First-principles data

HSE06 predicts that a (101̄0)-oriented PbSn₂SSe₂ surface (P3̄m1) (7.3 Å thin film) has a computed bandgap of 0.92 eV.
PET-OMAD-S (machine-learned potential) gives the (110) surface of ScAg₂ intermetallic (I4/mmm) (12.6 Å thin film) a surface energy γ of 1.20 J/m².